Formula	Space group	Functional	Bulk elastic modulus [GPa]
monoclinic K6Cl5Br	No. 10	MACE-MPA-0 (machine-learned potential)	16